Calculated properties

Mg4SnSb [P4/mmm, no. 123] by r²SCAN -> n(Sn 5s) per atom summed over filled states 1.7, occupied Sn 5s band center relative to the Fermi level -8.82 eV, n(Sn 5p) per atom summed over filled states 4.6, occupied Sn 5p band center relative to the Fermi level -3.36 eV, n(Sb 5s) per atom summed over filled states 1.8, occupied Sb 5s band center relative to the Fermi level -10.93 eV
C14H12CdO7 [Ima2] by r2SCAN+rVV10 -> n(O 2p) per atom summed over filled states 4.8, VBM-referenced center of mass of the occupied O 2p partial DOS -3.93 eV
CuZnF5 [C2/c] by r²SCAN -> n(Cu 3d) per atom summed over filled states 8.7, VBM-referenced center of mass of the occupied Cu 3d partial DOS -3.71 eV, n(Zn 3d) per atom summed over filled states 9.9, VBM-referenced center of mass of the occupied Zn 3d partial DOS -3.37 eV, n(F 2p) per atom summed over filled states 5.7, VBM-referenced center of mass of the occupied F 2p partial DOS -2.69 eV
CeLu3Ru3 [R3m, no. 160] by r²SCAN -> n(Lu 4f) per atom summed over filled states 14, occupied Lu 4f band center relative to the Fermi level -4.53 eV, n(Ru 4d) per atom summed over filled states 7.4, occupied Ru 4d band center relative to the Fermi level -2.21 eV